DFT results

B2 ScCd (space group Pm$\bar{3}$m), neutral scandium vacancy
functional: DFT-r2SCAN
change of the net moment by a vacancy: 0.00 μB

Ti$_2$V$_3$CrB$_2$C$_4$ (space group Amm2)
functional: DFT-PBEsol
net moment: 0.00 μB/atom

Na$_3$CuNb$_2$Sb$_2$O$_{12}$ (space group P$\bar{1}$)
functional: DFT-r2SCAN
shear modulus: 30 GPa
Young's modulus: 81 GPa

ScIr$_3$Sn$_2$ (space group P6/mmm)
functional: DFT-r2SCAN
shear modulus: 81 GPa
Young's modulus: 210 GPa

WNiBe (space group Ama2)
functional: DFT-r2SCAN
volume: 11.1 Å³/atom

Nb6C3P2SI (space group R3m)
functional: r²SCAN+D3
density: 6.88 g/cm³
energy above competing phases: 89 meV/atom
states at Fermi level: 0.30 per eV per atom

YbGeF6 (space group R-3)
functional: DFT-r2SCAN
bulk modulus: 11 GPa

Ag$_4$Co$_3$ReTe$_{16}$ (space group P$\bar{1}$)
functional: r²SCAN+rVV10
bulk modulus: 63 GPa

TlTaO4 (space group P2/c), neutral O vacancy, O-rich
functional: DFT-r2SCAN
defect formation energy: 2.76 eV

Hf$_6$Pb$_3$C$_4$ (0001) surface (space group P$\bar{6}$m2)
functional: DFT-r2SCAN
work function: 4.81 eV

Ti$_3$W$_4$C$_7$ (space group P6$_3$/mmc), dilute limit of Cu doping
functional: DFT-r2SCAN
heat of solution of Cu: 3.60 eV
heat of solution of Cu at saturation: 3.60 eV
change of volume by one atom of Cu: -0.1 Å³
excess of the heat at saturation over that from the element: 0.00 eV

NiTcAsO$_7$ (space group P$\bar{3}$)
functional: r²SCAN+U+rVV10
bulk modulus: 69 GPa